DFT results

- HfZrO4 (P2_1, #4): HSE06@PBE calculated band gap 5.6 eV
- SnTe, nanosheet: HSE06 calculated band gap 1.0 eV
- Ca2GaTaO6 (I4/m, #87), at the lattice parameters of Sr2GaTaO6: HSE06@PBE calculated band gap 5.8 eV
- Sn2GeSiO8 (Pm, #6), (001) biaxial strain, ε = +0.5%: PBE+D3(BJ) calculated band gap 1.0 eV
- KSrNb2O6 (P4/mmm): RPBE calculated band gap 0.0 eV
- IrCo5 (Amm2), +2% biaxial strain in the (100) plane, other dimensions held: PBE calculated band gap 0.0 eV
- NaLi2Sc3N3Cl3 (Cm), +2.4% biaxial strain in the (010) plane, other dimensions held: r²SCAN+rVV10 calculated band gap 3.8 eV
- Al5PAs2Sb2 (Cm, #8), -2.4% uniaxial deformation along [001]: PBE+D3(BJ) calculated band gap 1.0 eV